Calculated properties

## (Al, Gd)-codoped Hf₀.₅Zr₀.₅O₂ in the antipolar Pbca structure (6.25% and 6.25% cation substitution, respectively, with compensating vacancies at 3.12% of O sites), zero stress, one Hf₁₄Zr₁₄Al₂Gd₂O₆₂ special quasirandom structure (SQS)
r2SCAN+rVV10 results
cell volume normalised by the number of cation sites: 33.27 Å^3

## orthorhombic Pca2_1 Hf₀.₅Zr₀.₅O₂:La (6.25% of cation sites) with compensating vacancies on 1.56% and additional uncompensated vacancies on 1.56% of the O sites, zero external stress, one special quasi-random Hf₁₅Zr₁₅La₂O₆₂ cell, domain-wall-free switching with interchange of the spacer and polar layers
r2SCAN+rVV10 results
V_TS per cation: 34.16 Å^3
calculated band gap (at the transition state): 1.03 eV

## polar orthorhombic (Pca21) HfO₂ with Y on 12.5% of the cation sites and compensating vacancies on 3.12% of the O sites, with the dopants filling adjacent cation planes in turn, normal to the polar phase's b axis, stress-free Hf₂₈Y₄O₆₂ supercell, uniform polarization switching with interchange of the polar and nonpolar layers
r2SCAN+rVV10 results
V_TS per cation: 33.78 Å^3
calculated band gap (at the transition state): 4.33 eV

## polar orthorhombic (Pca21) HfO2 with Gd on 12.5% of the cation sites and compensating vacancies on 3.12% of the O sites, clamped to the polar phase's (001) plane at -2% biaxial strain, in its own lowest orientation, one quasi-random Hf28Gd4O62 cell
r2SCAN+rVV10 results
cell volume normalised by the number of cation sites: 33.84 Å^3
average in-plane normal stress, (σ_1 + σ_2)/2, tension positive: -2.4 GPa